We ran DFT (r2SCAN) on Ba5AuSb3 (P6_3/mcm) and found that its density is 5.83 g/cm³, its energy above competing phases is -4 meV/atom and its cohesive energy is 3.60 eV/atom.
When Ga4Si (P2/c) is calculated with DFT (r2SCAN), the density is 5.23 g/cm³, the energy above competing phases is 19 meV/atom, the cohesive energy is 3.19 eV/atom and the states at Fermi level is 0.14 per eV per atom.
We ran DFT (r2SCAN) on La2WO5 (Cm) and found that its formation energy is -3.10 eV/atom.
When Mo4Si (R32) is calculated with DFT (r2SCAN), the density is 9.22 g/cm³, the energy above competing phases is 35 meV/atom, the cohesive energy is 5.67 eV/atom and the states at Fermi level is 0.51 per eV per atom.
We ran DFT (r2SCAN) on Zr3O4NF (Amm2) and found that its volume is 10.4 Å³/atom.
We ran HSE06+MBD-FI on PdSe2I6 (P-1) (scheme: MBD-FI, parts: chains) and found that its binding energy of chains in HSE06+MBD-FI is 126 meV/Å.
When a (321) slab of Cs4AgI3 (Im-3m) is calculated with DFT (r2SCAN), the surface energy is 0.15 J/m2.
We ran DFT (r2SCAN) on Nb5CuB3 (P4/mbm) and found that its net magnetic moment is 0.00 μB/atom.
We ran DFT (r2SCAN) on Ba3Cu2Ga (P2_1/m) and found that its formation energy is -0.14 eV/atom.
We ran AFQMC on the volume (with the RPA's size correction) on KSrGeNbO6 (P4/nmm) and found that its bulk modulus by AFQMC is 191 GPa, its volume by AFQMC is 11.71 Å³ per atom and its correction by AFQMC to the volume is -0.7 %.
When CsAgCuF6 (C2/c) is calculated with r2SCAN+rVV10, the bulk modulus is 41 GPa.
When YMoSbO7 (P2_1/m) is calculated with r2SCAN+rVV10, the calculated band gap is 3.68 eV.